First-principles data

PdNi [R-3m] (-1.5% biaxial strain in the (0001) plane) was studied in CHGNet 0.3.0 (machine-learned potential), where its energy difference ΔE with respect to the unstrained lattice equals 5.730 meV atom⁻¹ and its half-trace of the in-plane stress tensor (compression negative) equals -4.525 GPa.
Within MACE-MPA-0 (machine-learned potential), In2GaAs2Sb [Imm2] (+1.5% biaxial strain in the (001) plane) is found to have an energy difference ΔE with respect to the unstrained lattice of 2.216 meV atom⁻¹ and a half-trace of the in-plane stress tensor (compression negative) of 0.784 GPa.
Pt6Au5Zn [P-6m2] (+1.6% biaxial strain in the (10-10) plane) was studied in PET-MAD-S 1.6 (machine-learned potential), where its energy difference ΔE with respect to the unstrained lattice equals 5.755 meV atom⁻¹ and its half-trace of the in-plane stress tensor (compression negative) equals 3.582 GPa.
monoclinic Sn₄SiGe₃ [Cm, monoclinic] (+3% equibiaxial strain in (001)) was studied in PET-OMAD-S (machine-learned potential), where its energy difference ΔE with respect to the unstrained lattice equals 12.87 meV atom⁻¹ and its half-trace of the in-plane stress tensor (compression negative) equals 2.361 GPa.
Within PET-OMAD-S (machine-learned potential), HfTiSi2C4 [P3m1] (+3% biaxial strain in the (0001) plane, other dimensions held) is found to have an energy difference ΔE with respect to the unstrained lattice of 26.94 meV atom⁻¹ and a half-trace of the in-plane stress tensor (compression negative) of 10.84 GPa.
tetragonal Ba₂TiSnO₆ [P4/mmm, tetragonal] (+2.4% equibiaxial strain in (001)) was studied in PET-MAD-S 1.6+D3(BJ) (machine-learned potential), where its energy difference ΔE with respect to the unstrained lattice equals 15.54 meV atom⁻¹ and its half-trace of the in-plane stress tensor (compression negative) equals 7.409 GPa.
Within PBEsol, tetragonal AuAg₉In₂ [P4/mmm, tetragonal] (+2.4% equibiaxial strain in (100)) (remark: doubtful) is found to have an energy difference ΔE with respect to the unstrained lattice of 6.455 meV atom⁻¹.
Within PBE, orthorhombic RbOH [Cmcm, orthorhombic] (+1% equibiaxial strain in (001)) is found to have an energy difference ΔE with respect to the unstrained lattice of 0.068 meV atom⁻¹ and a half-trace of the in-plane stress tensor (compression negative) of 0.237 GPa.
Within rigid-ion Morse (force field), cubic perovskite BaZrO₃ (-2.4% uniaxial strain parallel to [111]) is found to have an energy difference ΔE with respect to the unstrained lattice of 5.825 meV atom⁻¹ and a σ_uniaxial (tensile > 0) of -5.232 GPa.
Within MACE-MPA-0 (machine-learned potential), chalcopyrite CuGaSe₂ (-1% uniaxial strain parallel to [110]) is found to have an energy difference ΔE with respect to the unstrained lattice of 0.508 meV atom⁻¹ and a σ_uniaxial (tensile > 0) of -0.720 GPa.
trigonal GaAlNAs [P3m1, trigonal] (uniaxial ε_[11-20] = +2.4%, ε⊥ = 0) was studied in MACE-MPA-0 (machine-learned potential), where its energy difference ΔE with respect to the unstrained lattice equals 3.897 meV atom⁻¹ and its σ_uniaxial (tensile > 0) equals 3.192 GPa.
Within EAM (force field), Fe3Ni2 [P4/mmm] (-1.2% biaxial strain in the (001) plane) is found to have an energy difference ΔE with respect to the unstrained lattice of 1.059 meV atom⁻¹ and a half-trace of the in-plane stress tensor (compression negative) of -1.417 GPa.